* Sr2YBiO6 [C2/m]: MACE-MPA-0 (machine-learned potential) bulk modulus 114 GPa
* Sc4SnC2Sb [P-6m2]: PET-OMAD-S (machine-learned potential) shear modulus (Hill average) 55.78 GPa, Young's modulus (Hill average) 139.0 GPa, elastic constant C11 166.1 GPa, elastic constant C12 62.66 GPa, elastic constant C13 43.63 GPa, elastic constant C33 188.1 GPa